{"formula": "the reaction IrO(hfac)* → Ir(hfac)* + O* on Ir(100)", "case": "hfac: hexafluoroacetylacetonate", "xc": "optB88-vdW//rev-vdW-DF2", "remark": "this method puts whole depositions too far uphill", "reaction energy (each species adsorbed separately) [eV]": -0.05}
{"formula": "transport of a substitutional Ru atom with an accompanying vacancy on the Rh sublattice along the Σ3 (112)[1-10] symmetric tilt grain boundary of CsCl-prototype RhAl", "xc": "RPBE", "remark": "not checked against measurements", "migration barrier (along [1-10]) [eV]": 3.12, "migration barrier (along [11-1]) [eV]": 3.75, "migration barrier in the easiest direction minus the bulk's [eV]": -0.64, "migration barrier in the easiest direction minus the bulk's, plus the segregation energy [eV]": -0.66}